Calculated properties

We ran r²SCAN on silver tetrafluoroaurate (No. 140) and found that its total magnetic moment per atom is 0.00 μB per atom.

When Ca2Tl8N (No. 164) is calculated with r²SCAN+rVV10, the total magnetic moment per atom is 0.00 μB per atom.

We ran r²SCAN+rVV10 on CaB6N6Cl2 (P3) and found that its total magnetic moment per atom is 0.00 μB per atom.

When GeAs2S (No. 59) is calculated with r²SCAN+D4, the total magnetic moment per atom is 0.00 μB per atom.

We ran GGA-PBEsol on CaNiGa2 (No. 63) and found that its total magnetic moment per atom is 0.00 μB per atom.

When Ba2YBiO6 (No. 148) is calculated with r²SCAN, the total magnetic moment per atom is 0.00 μB per atom.

When Li2SrGe (No. 59) is calculated with HSE, the total magnetic moment per atom is 0.00 μB per atom.

We ran r²SCAN+rVV10 on TlBa2BiS4 (No. 12) and found that its total magnetic moment per atom is 0.00 μB per atom.

We ran r²SCAN on Y5AlGe2 (Cmcm) and found that its total magnetic moment per atom is 0.00 μB per atom.

We ran r²SCAN+rVV10 on Fe2NbIn (Fm-3m) and found that its total magnetic moment per atom is 0.00 μB per atom.

We ran r²SCAN on LiAgCl2 (No. 31) and found that its total magnetic moment per atom is 0.00 μB per atom.

We ran r²SCAN on YCuS2 (P3m1) and found that its total magnetic moment per atom is 0.00 μB per atom.

When lead iodide (No. 141) is calculated with r²SCAN+rVV10, the total magnetic moment per atom is 0.00 μB per atom.

When Ce3AlN (No. 221) is calculated with GGA-PBEsol, the total magnetic moment per atom is 0.41 μB per atom.

We ran r²SCAN on BaSn(PO4)2 (No. 148) and found that its total magnetic moment per atom is 0.00 μB per atom.

We ran r²SCAN+rVV10 on NbOClF (No. 5) and found that its total magnetic moment per atom is 0.00 μB per atom.

When calcium chloride iodide (No. 62) is calculated with r²SCAN+rVV10, the total magnetic moment per atom is 0.00 μB per atom.

We ran r²SCAN on SnO (P21/c) and found that its total magnetic moment per atom is 0.00 μB per atom.

When (NO2)ClF4 (No. 140) is calculated with r²SCAN+D4, the total magnetic moment per atom is 0.00 μB per atom.

When gallium antimonate (No. 14) is calculated with r²SCAN+rVV10, the total magnetic moment per atom is 0.00 μB per atom.

When ThFeP2 (No. 129) is calculated with r²SCAN, the total magnetic moment per atom is 0.00 μB per atom.

When TmHgPb (P-62m) is calculated with r²SCAN (remark: 4f moments left out), the total magnetic moment per atom is 0.00 μB per atom.

When ZrSnSe3 (No. 11) is calculated with rev-vdW-DF2, the total magnetic moment per atom is 0.00 μB per atom.

We ran r²SCAN+D4 on GaAlI2Cl2 (No. 63) and found that its total magnetic moment per atom is 0.00 μB per atom.